Simulation summary

## C2Mg2O3Se3 in C2
SevenNet-l3i5 (machine-learned potential) results
bulk modulus B0: 26 GPa

## gamma-nickel
SevenNet-0 (machine-learned potential) results
bulk modulus B0: 225 GPa
measured: bulk modulus = 180 GPa (fcc, approximate value)